Computed values

tetragonal Pd6CuAs (space group I4/mmm) by PET-MAD-S 1.6 (machine-learned potential) → C44 71.86 GPa, Poisson's ratio (Voigt–Reuss–Hill average) 0.373, longitudinal wave speed c_L in a polycrystal 4.431 km s⁻¹, transverse acoustic velocity v_T in polycrystalline form 1.992 km s⁻¹, Θ_D (elastic) 274.9 K